SevenNet-l3i5+D3(BJ) (machine-learned potential) gives Cd4SnSiO8 (P3m1) (remark: without LO-TO splitting) a highest phonon wavenumber at q = 0 (without LO–TO splitting) of 857 cm-1.
MACE-MPA-0 (machine-learned potential) predicts that CoCu6 (C2/m) (remark: without LO-TO splitting) has a highest phonon wavenumber at q = 0 (without LO–TO splitting) of 231 cm-1.
MACE-MPA-0 (machine-learned potential) gives TiCo5 (Cm) (remark: without LO-TO splitting) a highest phonon wavenumber at q = 0 (without LO–TO splitting) of 257 cm-1.
PET-OMat-S (machine-learned potential) predicts that Ir4SiGe (Pmn21) (remark: without LO-TO splitting) has a highest phonon wavenumber at q = 0 (without LO–TO splitting) of 336 cm-1.
MACE-MPA-0 (machine-learned potential) gives Nb5W (P4/mmm) (remark: without LO-TO splitting) a highest phonon wavenumber at q = 0 (without LO–TO splitting) of 224 cm-1.
PET-MAD-S 1.6 (machine-learned potential) gives Li3SbTe4 (Cmmm) (remark: without LO-TO splitting) a highest phonon wavenumber at q = 0 (without LO–TO splitting) of 267 cm-1.
PET-OMat-S (machine-learned potential) gives Co3PtPdNi7 (Fmmm) (remark: without LO-TO splitting) a highest phonon wavenumber at q = 0 (without LO–TO splitting) of 276 cm-1.
PBEsol predicts that YLiO2 (P63/mmc) (remark: without LO-TO splitting) has a highest phonon wavenumber at q = 0 (without LO–TO splitting) of 891 cm-1.